DFT results

Q: What does r²SCAN with HSE06 band edges give for interstitial Mn in hexagonal La2O3 (space group P-3m1) (in the growth that favours it most, with chemical potentials relative to the elements of 0 eV for Mn) (remark: a lower state may be missing; an unsure finite-size correction; not checked against measurements)?
A: The formation energy with Fermi level at valence band top (charge +5) is -7.67 eV and the formation energy with Fermi level at valence band top (charge +4) is -7.15 eV.

Task: estimate the r²SCAN with HSE06 band edges result for B on Se's site in Zn4SeS3 (space group P-43m) (an ordered alloy, in the growth that favours it most, with chemical potentials relative to the elements of -0.04 eV for B and -1.7 eV for Se) (remark: an unsure finite-size correction; not checked against measurements).
Answer: formation energy with Fermi level at valence band top (charge +5) 1.19 eV, formation energy with Fermi level at valence band top (charge +4) 1.68 eV and formation energy with Fermi level at valence band top (charge -3) 11.24 eV

Q: What does r²SCAN with HSE06 band edges give for indium on the tin site in ordered inverse spinel Zn2SnO4 (space group P4122) (in the growth that favours it most, with chemical potentials relative to the elements of -2.98 eV for In and -3.41 eV for Sn) (remark: not checked against measurements)?
A: The formation energy with Fermi level at valence band top (charge +1) is 1.67 eV, the formation energy with Fermi level at valence band top (charge -1) is 2.87 eV and the formation energy with Fermi level in mid gap is 1.23 eV.

Task: estimate the r²SCAN with HSE06 band edges result for silver on the lead site in Pb2ZrTiO6 (lead zirconium titanium oxide) (space group R3m) (on the 3a site with 9 O neighbours at a mean 2.77 Å, in the growth that favours it most, with chemical potentials relative to the elements of 0 eV for Ag and -1.39 eV for Pb) (remark: not checked against measurements).
Answer: formation energy with Fermi level at valence band top (charge +1) 0.99 eV, formation energy with Fermi level at valence band top (charge -1) 2.54 eV and formation energy with Fermi level in mid gap 0.60 eV

Task: estimate the r²SCAN+rVV10 with HSE06 band edges result for oxygen on the selenium site in ordered Mg0.5Zn0.5Se (space group P-4m2) (an ordered alloy, in the growth that favours it most, with chemical potentials relative to the elements of -3.18 eV for O and -0.07 eV for Se) (remark: not checked against measurements).
Answer: formation energy with Fermi level at valence band top (charge +2) 2.56 eV, formation energy with Fermi level at valence band top (charge 0) 1.90 eV, formation energy with Fermi level at valence band top (charge -1) 5.17 eV, formation energy with Fermi level at valence band top (charge -2) 8.40 eV and formation energy with Fermi level in mid gap 1.90 eV

Q: What does r²SCAN with HSE06 band edges give for titanium on the indium site in ordered In0.5Al0.5P (space group P-4m2) (in the growth that favours it most, with chemical potentials relative to the elements of -1.89 eV for Ti and 0 eV for In) (remark: not checked against measurements)?
A: The formation energy with Fermi level at valence band top (charge +1) is 0.83 eV, the formation energy with Fermi level at valence band top (charge 0) is 1.79 eV, the formation energy with Fermi level at valence band top (charge -1) is 3.64 eV and the formation energy with Fermi level in mid gap is 1.79 eV.

Task: estimate the HSE06 result for silver at an interstitial site in B4C (space group Cm) (with the pure elements as reservoirs) (remark: a lower state may be missing; the guest may have taken a host atom's site; not checked against measurements).
Answer: formation energy with Fermi level at valence band top (charge -2) 14.26 eV and formation energy with Fermi level at valence band top (charge -3) 17.46 eV

Q: What does r²SCAN with HSE06 band edges give for indium on the carbon site in Si2CN4 (space group Aea2) (with chemical potentials relative to the elements of -0.23 eV for In and 0 eV for C) (remark: the host itself is unstable; the chemical potentials are unsure; not converged with the cell's size; not checked against measurements)?
A: The formation energy with Fermi level at valence band top (charge +2) is 2.88 eV, the formation energy with Fermi level at valence band top (charge +1) is 3.86 eV, the formation energy with Fermi level at valence band top (charge -1) is 7.06 eV, the formation energy with Fermi level at valence band top (charge -2) is 11.45 eV and the formation energy with Fermi level in mid gap is 4.18 eV.

Q: What does r²SCAN with HSE06 band edges + a polaron self-interaction correction give for calcium on the silicon site in zircon-type ZrSiO4 (in the growth that favours it most, with chemical potentials relative to the elements of -5.95 eV for Ca and -7.11 eV for Si) (remark: not converged with the cell's size; not checked against measurements)?
A: The formation energy with Fermi level at valence band top (charge -1) is 8.35 eV.

Q: What does r²SCAN with HSE06 band edges give for gold on the aluminum site in ordered In0.25Al0.75P (space group P-43m) (an ordered alloy, in the growth that favours it most, with chemical potentials relative to the elements of -0.06 eV for Au and -1.24 eV for Al) (remark: the defect may not keep this charge in a larger cell; not checked against measurements)?
A: The formation energy with Fermi level at valence band top (charge +3) is 2.26 eV.

Q: What does r²SCAN with HSE06 band edges give for selenium on the oxygen site in ceria (CeO2) (space group Fm-3m) (in the growth that favours it most, with chemical potentials relative to the elements of 0 eV for Se and -2.57 eV for O) (remark: an unsure finite-size correction; not checked against measurements)?
A: The formation energy with Fermi level at valence band top (charge +6) is -8.32 eV and the formation energy with Fermi level at valence band top (charge +5) is -5.70 eV.

Q: What does r²SCAN+rVV10 with HSE06 band edges give for molybdenum on the antimony site in stibnite Sb2S3 (space group Pnma) (on the 4c site with 5 S neighbours at a mean 2.70 Å, in the growth that favours it most, with chemical potentials relative to the elements of -1.92 eV for Mo and 0 eV for Sb) (remark: not checked against measurements)?
A: The formation energy with Fermi level at valence band top (charge -3) is 6.57 eV and the formation energy with Fermi level in mid gap is 1.79 eV.